Simulation summary

[HSE06] MgCdZnS3 (space group Imm2), (100) surface, 7.9 Å thick layer: surface energy = 0.5 J/m2